Computed values

Ti3O (P-31c), (0001) surface
functional: RPA, on RPBE's structures
E_ads^RPA(CO): -1.22 eV

CN2Zr6 (P4_2/mnm, #136), (001) surface plane, sites: 2
functional: RPA, on RPBE's structures
E_ads^RPA(CO): -1.97 eV

BiGeLa (Cmcm, #63), (111) surface plane
functional: RPA, on RPBE's structures
E_ads^RPA(CO): -0.39 eV

Mo2BC (Cmcm), (010) surface, sites: 1
functional: RPA, on RPBE's structures
E_ads^RPA(CO): -1.06 eV

AsBeGeP (Cc, #9), (010) surface plane, sites: 1
functional: RPA, on RPBE's structures
E_ads^RPA(CO): -0.45 eV

YMg2Rh3 (P-3m1), (11-20) surface, sites: 2
functional: RPA, on RPBE's structures
E_ads^RPA(CO): -1.83 eV

CaPd2P2 (I4/mmm), (112) surface, sites: 1
functional: RPA, on RPBE's structures
E_ads^RPA(CO): -0.49 eV

LaIr (Cmcm), (010) surface, sites: 2
functional: RPA, on RPBE's structures
E_ads^RPA(CO): -1.64 eV

CsCl-type GaRh, (110) surface plane
functional: RPA, on RPBE's structures
E_ads^RPA(CO): -1.35 eV

β-MgPd3 (Pm-3m), (111) surface, sites: 2
functional: RPA, on RPBE's structures
E_ads^RPA(CO): -1.55 eV

STi (P-6m2, #187), (10-11) surface plane
functional: RPA, on RPBE's structures
E_ads^RPA(CO): -1.59 eV

Ge3HoNi (Cmmm, #65), (010) surface plane
functional: RPA, on RPBE's structures
E_ads^RPA(CO): -0.26 eV

AlEr2Os2 (Immm, #71), (112) surface plane
functional: RPA, on RPBE's structures
E_ads^RPA(CO): -2.49 eV

Al2Mo (Cmcm, #63), (010) surface plane
functional: RPA, on RPBE's structures
E_ads^RPA(CO): -1.59 eV

TbHf4N6 (Cmcm), (001) surface
functional: RPA, on RPBE's structures
E_ads^RPA(CO): -1.26 eV

BePd2 (I4/mmm, #139), (001) surface plane
functional: RPA, on RPBE's structures
E_ads^RPA(CO): -1.00 eV